Simulation summary

fcc Fe(001), 7.0 Å thin film by revPBE (remark: not the ground state) => magnetic moment 2.6 μB/atom